Calculated properties

[DFT-PBEsol] FeNiB2 (Pmc21), (010) surface, 3.9 Å film: average distance from each atom to its closest neighbor = 1.858 Å, film thickness measured between the outermost atomic centers = 2.726 Å, minimum interatomic distance = 1.706 Å
[DFT-PBEsol] CdO (F-43m), (110) surface, 5.4 Å film: average distance from each atom to its closest neighbor = 2.109 Å, film thickness measured between the outermost atomic centers = 3.609 Å, minimum interatomic distance = 2.073 Å
[DFT-PBE] intermetallic HfZr(11-20) slab (P-6m2), d_slab = 12.9 Å: average distance from each atom to its closest neighbor = 3.068 Å, film thickness measured between the outermost atomic centers = 10.98 Å, minimum interatomic distance = 3.003 Å
[DFT (LDA)] low cristobalite (O₂Si), (001) face, d_slab = 6.8 Å: average distance from each atom to its closest neighbor = 1.574 Å, film thickness measured between the outermost atomic centers = 5.611 Å, minimum interatomic distance = 1.512 Å
[DFT-PBEsol] GaAlO₃ (gallium aluminum oxide) (R3c), (11-20) face, d_slab = 4.9 Å: average distance from each atom to its closest neighbor = 1.834 Å, film thickness measured between the outermost atomic centers = 4.258 Å, minimum interatomic distance = 1.758 Å
[DFT-PBE] intermetallic Co₃Ir(0001) slab (P6₃/mmc), d_slab = 6.2 Å: average distance from each atom to its closest neighbor = 2.496 Å, film thickness measured between the outermost atomic centers = 4.068 Å, minimum interatomic distance = 2.484 Å
[DFT-PBEsol] Nb₃Te₄ (niobium telluride) (P6₃/m), (0001) face, d_slab = 7.2 Å: average distance from each atom to its closest neighbor = 2.700 Å, film thickness measured between the outermost atomic centers = 5.972 Å, minimum interatomic distance = 2.619 Å
[DFT-r2SCAN] HgZnSe₂ (mercury zinc selenide) (R3m), (11-20) face, d_slab = 8.3 Å: average distance from each atom to its closest neighbor = 2.468 Å, film thickness measured between the outermost atomic centers = 7.087 Å, minimum interatomic distance = 2.402 Å
[DFT-PBE] hexagonal antiperovskite Ba3NSb (P63/mmc), (11-20) surface, 11.4 Å film: average distance from each atom to its closest neighbor = 2.849 Å, film thickness measured between the outermost atomic centers = 10.89 Å, minimum interatomic distance = 2.543 Å
[DFT-PBEsol] alpha-MoSi₂(001) slab (I4/mmm), d_slab = 11.7 Å: average distance from each atom to its closest neighbor = 2.544 Å, film thickness measured between the outermost atomic centers = 10.21 Å, minimum interatomic distance = 2.499 Å
[DFT-PBE] Rh2O3 (R-3c), (0001) surface, 7.0 Å film: average distance from each atom to its closest neighbor = 1.983 Å, film thickness measured between the outermost atomic centers = 5.717 Å, minimum interatomic distance = 1.927 Å
[DFT-PBEsol] CCr₂NNb₂(010) slab (P2₁/m), d_slab = 9.1 Å (remark: doubtful): average distance from each atom to its closest neighbor = 2.014 Å, film thickness measured between the outermost atomic centers = 7.762 Å